Simulation summary

hydroxylated (-111) surface of monoclinic HfO2 with 2.3 terminal OH/nm² and 2.3 bridging OH/nm², gain peak (mostly the bend of OH bonded to two Hf and Mo; the higher in wavenumber of 2 such) in the infrared difference spectrum (after less before, reacting groups only, field normal to the surface, 20 cm-1 line width) of the step Mo(CO)6 → Mo(CO)5* + CO, cell area 1.3 nm² by r2SCAN+rVV10 (remark: such values missed their lab check in r2SCAN+rVV10; the product may have lower forms) -> ω_harm 1249 cm-1
Si(100)-(2×1) with coadsorbed NH2 and H (one pair per dimer, all NH2 along one edge of the dimer row), band of the rock of NH2 bonded to Si (the higher in wavenumber of 2 such; one mode per cell) at the reacting site after the step N-H* + MoO2Cl2 → N-MoO2Cl* + HCl, cell area 1.2 nm² by r2SCAN+rVV10 (remark: the product may have lower forms) -> ω_harm 872 cm-1, harmonic frequency ω of the deuterated analog (D for H) 660 cm-1
β-silicon nitride (space group No. 176), H_i–C_Si pair, charge -1, Cs symmetry, local vibrational mode: the 3rd highest of 4 found about its light atoms, a bend or wag of H across its bond to C by r²SCAN (remark: the defect has a further local mode, which wasn't calculated) -> harmonic vibrational wavenumber 1400 cm-1, harmonic vibrational wavenumber after ¹²C → ¹³C isotopic substitution of the defect's C 1399 cm-1
3C-silicon carbide (space group No. 216), H_i, 3C polytype, charge -1, Td symmetry, local vibrational mode: the only one, 3-fold degenerate by HSE06 at r2SCAN's lattice -> harmonic vibrational wavenumber 1463 cm-1
dried a-SiO2 surface (strained, exposed Si, 1.4 free OH nm⁻²), gain peak (mostly the antisymmetric Si-O stretch of O bonded to two Si) in the infrared difference spectrum (after less before, reacting groups only, field normal to the surface, 20 cm-1 line width) of the step O-H* + SiMe3(NMe2) → O-SiMe3* + HNMe2, cell area 1.5 nm² by r2SCAN+rVV10 (remark: such values missed their lab check in r2SCAN+rVV10; one small patch, and a learned potential made the glass; the product may have lower forms) -> ω_harm 1140 cm-1
zinc-blende SiGe (space group F-43m), interstitial C, an ordered alloy, charge 0, C2v symmetry, local vibrational mode: the highest of 3 by r²SCAN -> harmonic vibrational wavenumber 980 cm-1, harmonic vibrational frequency (64-site supercell, single k-point) 1004 cm-1, harmonic vibrational wavenumber after ¹²C → ¹³C isotopic substitution of the defect's C 948 cm-1
gaseous Ag(CO)⁺, singlet, cation of: carbonylsilver by ωB97X-D3(BJ) -> harm. freq. (mode 1/4, ascending) 228 cm-1, harm. freq. (mode 2/4, ascending) 231 cm-1, harm. freq. (mode 3/4, ascending) 247 cm-1, harm. freq. (mode 4/4, ascending) 2350 cm-1
wurtzite GaN (space group P63mc), Ca on Ga's site next to P on N's site, charge +1, C1 symmetry, local vibrational mode: the 3rd highest of 3, in a phonon gap by r²SCAN (remark: its lab check passed, but had no case like this) -> harmonic vibrational wavenumber 443 cm-1